{"formula": "4H-SiC", "case": "Be substitutional on Si next to an As substitutional on Si, 4H polytype, charge 0, spin 1/2, on the hexagonal site of Si and the quasi-cubic site of Si, about C1 symmetry, nucleus: C with 4 Si at 1.89 to 1.90 Å, 2.96 Å from the atom with the most spin", "xc": "PBEsol on HSE06 geometries", "A_iso(¹³C) [MHz]": 8.11, "axial component b of the carbon-13 hyperfine tensor (A∥ = a + 2b) [MHz]": 7.21, "Voronoi atomic spin population ρ [electrons]": 0.065}